First-principles data

According to r2SCAN on r2SCAN+rVV10 geometries, an F atom (in F2N; bonded to N; F-N 1.39 Å) of reacted NF3 (split into F2N (on N) and F (on Hf)) on aminated monoclinic HfO2(001), with 3.8 bridging NH2 and 3.8 bridging OH per nm² (coverage 0.95 per nm²) (remark: the surface is metastable, as it has a lower form; other products may be lower; less sure, as electrons probably drifted into a level that the hole pulls down) has a Bader charge of F with the core hole (hole charge included) of 0.19 e and an increase in the adsorbate's Bader electron population with the core hole (an overestimate of the charge transfer) of 0.33.
At the r2SCAN on r2SCAN+rVV10 geometries level, an F atom (in F3S, which has no bond to the surface; bonded to S; F-S 1.58 Å; one of 2 alike) of reacted SF6 (split into F3S (with no bond to the surface), 2 × F (on In) and F (on P)) on clean (110) surface of InP (at a coverage of 0.68/nm²) (remark: other products may be lower) shows a Q_Bader of F (ground state) of -0.66 e.